compound & space group & case & functional & remark & result & measured \\
\hline
CaFe2P2 & I4/mmm & (101) surface, 3.6 Å film & PBE & doubtful & WF 4.6 eV & - \\
MoPI & P63mc & - & PBE+D3(BJ) & - & E_form -0.1 eV per atom & - \\
ordered SnS1.75Se0.25 & P1, No. 1 & neutral point defect V_S (site 3 of 7), supercell size: 24 atoms, reference: pure elements & r2SCAN & doubtful: it includes the strain energy of another functional's geometry & E_form 1.8 eV & - \\
rock-salt AlN (001) surface & - & 8.1 Å thin film & PBEsol & - & ionization potential 4.9 eV & AlN (P63mc): ionisation energy = 9.5 eV (air-exposed epitaxial film, unchanged after sputter and anneal, synchrotron ARUPS) \\
PbF4 & I4/mmm, No. 139 & 2D form, 3L & r²SCAN+D3(BJ) & doubtful & hole effective mass (harmonic mean over directions) 7.728 m_0 & - \\
K8SnPbI12 & P2/m, No. 10 & - & PBEsol & - & mass per unit volume 4.039 g/cm^3; average nearest-neighbor distance 3.338 angstrom; cell length a 9.865 angstrom; cell length b 4.494 angstrom; unit-cell parameter c 20.05 angstrom; lattice parameter β (conventional cell) 90.11 ° & - \\
FeNi2ZnAl2 & Pm, No. 6 & - & PBEsol & - & computed Eg 0.0 eV & - \\
Sn2PtS3Se3 & - & neutral point defect S_Sn (next to 3 S and 3 Se) in a sheet, periodic cell with 27 atoms & PBE & doubtful & electron affinity χ 4.6 eV & - \\
Al4B4N7As & Pm, No. 6 & - & r²SCAN+rVV10 & - & cell length a 6.920 angstrom; cell length b 2.871 angstrom; unit-cell parameter c 9.879 angstrom; lattice parameter β (conventional cell) 93.61 ° & - \\
ordered Sc0.5Al0.5N & R-3m, No. 166 & - & HSE06 & - & computed Eg 1.6 eV & - \\
ordered In0.4Ga0.4Al0.2As (11-20) surface & R3m, No. 160 & 6.2 Å thin film & PBEsol & - & average nearest-neighbor distance 2.500 angstrom; film thickness measured between the outermost atomic centers 4.892 angstrom; smallest interatomic separation 2.425 angstrom & - \\
α-SnO & P4/nmm, No. 129 & 2D form, 1 monolayer & LDA & - & energy of cleavage 0.6 J m⁻² & - \\